First-principles data

* DyAu2Al2 (100) in P4/nmm, #129, t_film = 4.3 Å: PBEsol+U magnetic moment 1.06 μB/atom
* Sn3Ge4Se2Te5 in Cm: hybrid DFT (HSE06) lattice constant a 7.784 Å, lattice constant b 4.233 Å, lattice constant c 24.48 Å, β of the conventional cell 98.07 °
* caesium dihydrogen arsenate in Fdd2, #43: TPSS (remark: doubtful: it includes the strain energy of another functional's geometry) formation energy -1.33 eV/atom
* HgMg2S2Se in Cm, #8: DFT (r2SCAN) bulk modulus 55 GPa
* Hf2CoNi2Si4 in P3m1, #156, neutral vacancy on the Ni sublattice (V(Ni)) (7-fold site), 36-atom supercell: DFT (PBEsol) density of states within about 0.4 eV of the Fermi level 0.544 states/eV per atom
* Co2AuCu3Sn6 in P312, (11-20) surface, 7.0 Å film: DFT (r2SCAN) mean distance to the nearest neighbour 2.523 Å, distance between the film's outermost nuclei 5.605 Å, shortest distance between two atoms 2.493 Å
* Ti2CSb (11-20) in R-3m, #166, t_film = 8.0 Å: hybrid DFT (HSE06) work function 4.00 eV
* copper germanium sulphide in Imm2, #44, Sn incorporated on the Ge sublattice (Sn(Ge)), 1 out of 5: HSEsol density of states within about 0.4 eV of the Fermi level 0.016 states/eV per atom